Relaxed structures from a DFT study of the aqueous oxidation of the Si-Si bond of Si(SiH3)(OH)2-SiH3 (a cluster model of silicon) by HO2⁻; 1 further explicit water, multistep oxidation

They can include metastable forms and fragments. Learned potentials proposed many of the starting structures.

The reactants' complex (11 H, 5 O and 3 Si atoms, charge -1, singlet), relaxed in B3LYP-D4 in a continuum of water:
19
pbc="F F F"
O 1.59 -0.764 0.053
Si 0.084 -0.7 -0.466
O -1.068 -0.604 0.783
Si -0.43 1.258 -1.692
Si -0.47 -2.614 -1.746
O 1.831 2.072 1.506
O 2.431 0.806 1.866
O -0.718 1.642 2.35
H 0.904 1.978 1.855
H -1.172 -1.39 1.343
H 0.567 1.484 -2.778
H -0.438 2.484 -0.843
H -1.768 1.17 -2.347
H -0.328 -3.869 -0.95
H 0.423 -2.749 -2.933
H -1.871 -2.577 -2.258
H 2.096 0.173 1.117
H -0.751 1.388 3.285
H -0.913 0.812 1.852

The products' complex (11 H, 5 O and 3 Si atoms, charge -1, singlet), relaxed in B3LYP-D4 in a continuum of water:
19
pbc="F F F"
O -0.615 1.895 -0.851
Si 0.044 0.618 -0.004
O 1.524 0.906 0.48
Si -1.409 0.198 1.8
Si -1.77 2.217 -1.972
O 1.34 -2.844 -0.255
O -0.116 -0.65 -1.077
O 3.044 -1.134 0.988
H 0.882 -3.354 0.43
H 2.48 -0.308 0.787
H -2.828 0.003 1.376
H -1.018 -1.037 2.541
H -1.417 1.306 2.8
H -1.32 1.809 -3.327
H -3.031 1.5 -1.652
H -2.026 3.678 -1.969
H 0.349 -1.483 -0.818
H 3.867 -1.013 0.491
H 2.02 -2.307 0.232

An intermediate (11 H, 5 O and 3 Si atoms, charge -1, singlet), relaxed in B3LYP-D4 in a continuum of water:
19
pbc="F F F"
O 1.479 0.283 0.44
Si -0.219 0.057 0.444
O -0.298 1.018 1.959
Si -1.15 -1.827 1.556
Si -1.518 1.622 -0.771
O -0.086 -1.072 -0.976
O 0.337 -0.412 -2.221
O 3.035 -0.575 -1.556
H 1.779 0.891 1.132
H -1.2 1.203 2.26
H -1.455 -3.058 0.768
H -2.432 -1.442 2.222
H -0.244 -2.26 2.664
H -2.562 2.247 0.101
H -2.254 1.09 -1.955
H -0.7 2.772 -1.269
H 2.598 -0.22 -0.738
H 3.57 0.157 -1.897
H 1.321 -0.475 -2.163

An intermediate (11 H, 5 O and 3 Si atoms, charge -1, singlet), relaxed in B3LYP-D4 in a continuum of water:
19
pbc="F F F"
O -0.182 -1.803 0.109
Si -0.462 -0.28 -0.562
O -1.743 0.431 0.226
Si -1.199 -0.526 -2.789
Si 1.563 0.88 -0.258
O 1.733 -1.099 1.991
O 1.468 0.313 1.721
O -0.872 0.884 2.762
H -0.92 -2.43 0.17
H -1.557 0.676 1.171
H -1.538 0.793 -3.393
H -0.132 -1.143 -3.625
H -2.408 -1.393 -2.888
H 1.501 2.21 0.428
H 2.83 0.092 -0.316
H 1.659 1.452 -1.696
H 1.047 -1.553 1.452
H -0.856 1.807 3.054
H 0.068 0.689 2.444
